Computed values

formula & space group & case & method & remark & result \\
\hline
indium aluminum arsenide (In₂AlAs₃) & I4̄m2 & neutral Al on the In site, 30-atom cell, from the pure elements & DFT (PBE) & - & ΔEf -0.46 eV \\
Ti4Ni4Si3Ge & P-43m & - & DFT (PBEsol) & - & bulk modulus B0 167 GPa \\
Ta₂Mo₂S₅Te₃ & Cm & P dopant on a S site (site 3 of 5), 1 in 10 & vdW-DF-C09 & - & density of electronic states g(E) within roughly 0.4 eV on either side of the Fermi level 0.511 states/eV per atom \\
L11 NiCu(112̄0) slab & - & 3.7 Å film & MACE-MPA-0 (machine-learned potential) & - & surface energy γ 1.97 J/m² \\
CoFe intermetallic & Cmme & (010) slab, 5.9 Å film & DFT (PBEsol) & - & WF 4.98 eV \\
RhPt intermetallic & R3̄m & (101̄0) slab, 4.7 Å film & DFT (PBE) & - & surface energy γ 2.11 J/m² \\
Co2NiSi6 & I4/mmm & (100) surface, 5.7 Å film & DFT (LDA) & - & calculated VBM–CBM gap 0.00 eV \\
barium tin titanium oxide (Ba₂SnTiO₆) & Fm3̄m & neutral Ti on the Ba site, 30-atom cell & DFT (PBE) & - & net spin magnetization integrated over the cell 1.911 μB; maximum local spin moment 0.936 μB \\
CuPt-ordered GaAlAs₂(112̄0) slab & - & 10.2 Å film & DFT (r2SCAN) & - & E_vac − E_CBM 4.29 eV \\
B2 PdCu(110) slab & - & 10.5 Å film & DFT (r2SCAN) & - & WF 5.03 eV \\
SnSi₃O₈ & P2/m & - & HSE06+D3(BJ)-ATM & - & calculated VBM–CBM gap 4.63 eV \\
NbMoS2Se2 & P-6m2 & neutral Mo-on-Se antisite, 24-atom cell, from the pure elements & DFT (PBE) & doubtful: it includes the strain energy of another functional's geometry & ΔEf 3.47 eV \\
BiSbSe₂Te & R3m & - & PBE+D3(BJ) & - & hole effective mass (harmonic mean over directions) 0.127 m_e; G_Hill 24.60 GPa; Young's modulus E in the Hill approximation 61.14 GPa; C11 83.41 GPa; C12 24.13 GPa \\
titanium ruthenium germanide (TiRuGe) & - & (001) surface slab, about 12 Å thick (on the ordered crystal's own axes), with W for the outermost Ti & DFT (PBE) & - & density of electronic states g(E) within roughly 0.2 eV on either side of the Fermi level 0.808 states/eV per atom \\
MgCd₂ZnHg₂O₆ & Cm & - & DFT (PBEsol) & - & atomic volume 15.0 Å^3/atom \\
Na₃Cl₂I & P3̄m1 & Se dopant on an I site, 1 in 4 & PBEsol0 & doubtful & net spin magnetization integrated over the cell 1 μB \\